Calculated properties

When Ga5CuZr (space group P4/mmm, no. 123) is calculated with DFT-HSE06, the density of electronic states g(E) within roughly 0.2 eV on either side of the Fermi level is 0.316 states/eV per atom.
We ran r²SCAN-L on CoFeVSi (space group F-43m, no. 216) and found that its density of electronic states g(E) within roughly 0.2 eV on either side of the Fermi level is 0.391 states/eV per atom, its average electron speed at the Fermi level is 2.002 10⁵ m/s, its spin polarisation of the electronic states near the Fermi level is 89.71 % and its max. atomic spin moment m_s is 1.109 Bohr magnetons.
When Au2ScMg (space group P4/mmm, no. 123) is calculated with DFT-PBEsol, the density of electronic states g(E) within roughly 0.2 eV on either side of the Fermi level is 0.475 states/eV per atom, the average electron speed at the Fermi level is 7.203 10⁵ m/s, the arithmetic mean of the Voigt and Reuss shear moduli is 35.62 GPa, the VRH Young's modulus is 95.23 GPa, the directionally averaged bare plasma frequency is 6.388 eV and the ω_p (basal plane) is 6.167 eV.
When TiTaCu (space group P4/nmm) (on the lattice of TiWCu) is calculated with DFT-PBEsol, the density of electronic states g(E) within roughly 0.2 eV on either side of the Fermi level is 0.862 states/eV per atom, the directionally averaged bare plasma frequency is 5.519 eV, the ω_p (basal plane) is 6.264 eV, the bare c-axis plasma frequency ω_p,c is 3.594 eV, the product of resistivity and electron mean free path, averaged over directions is 7.276 10⁻¹⁶ Ω m² and the basal-plane resistivity scaling figure of merit (ρ_0λ) is 5.608 10⁻¹⁶ Ω m².
When TiP4 (space group C2/m, no. 12) (on the lattice of VP4) is calculated with DFT-r2SCAN, the density of electronic states g(E) within roughly 0.2 eV on either side of the Fermi level is 0.403 states/eV per atom, the directionally averaged bare plasma frequency is 3.998 eV and the product of resistivity and electron mean free path, averaged over directions is 16.09 10⁻¹⁶ Ω m².
We ran DFT-HSE06 on Ta2FeCoCu4 (space group Cmmm) and found that its density of electronic states g(E) within roughly 0.2 eV on either side of the Fermi level is 0.302 states/eV per atom.
We ran DFT-r2SCAN on NbSi (space group Cmcm, no. 63) and found that its density of electronic states g(E) within roughly 0.2 eV on either side of the Fermi level is 0.507 states/eV per atom, its average electron speed at the Fermi level is 5.495 10⁵ m/s, its arithmetic mean of the Voigt and Reuss shear moduli is 106.2 GPa, its VRH Young's modulus is 270.1 GPa, its VRH Poisson's ratio is 0.271 and its longitudinal wave velocity of the polycrystalline aggregate is 7.180 km s⁻¹.
When AgAu (space group Pmmn, no. 59) is calculated with r²SCAN+D3(BJ), the density of electronic states g(E) within roughly 0.2 eV on either side of the Fermi level is 0.307 states/eV per atom.
When Ru2LiB2 (space group P4/mbm, no. 127) is calculated with DFT-HSE06, the density of electronic states g(E) within roughly 0.2 eV on either side of the Fermi level is 0.266 states/eV per atom.
We ran DFT-r2SCAN on Ga4Co3Mn (space group P4/mmm, no. 123) (+3% uniaxial strain along [001]) and found that its density of electronic states g(E) within roughly 0.2 eV on either side of the Fermi level is 0.504 states/eV per atom, its spin polarisation of the electronic states near the Fermi level is 13.51 %, its max. atomic spin moment m_s is 3.283 Bohr magnetons, its strain energy per atom is 5.380 meV atom⁻¹ and its uniaxial tensile stress (negative in compression) is -0.613 GPa.
We ran DFT (LDA) on RhPtB2 (space group I-4m2, no. 119) (at 4.5 GPa) and found that its density of electronic states g(E) within roughly 0.2 eV on either side of the Fermi level is 0.476 states/eV per atom and its average electron speed at the Fermi level is 4.795 10⁵ m/s.
When Al2GaTi (space group I4/mmm, no. 139) is calculated with DFT-HSE06, the density of electronic states g(E) within roughly 0.2 eV on either side of the Fermi level is 0.291 states/eV per atom, the average electron speed at the Fermi level is 7.051 10⁵ m/s, the arithmetic mean of the Voigt and Reuss shear moduli is 91.83 GPa, the VRH Young's modulus is 217.5 GPa, the elastic modulus C11 is 211.1 GPa and the elastic modulus C12 is 101.2 GPa.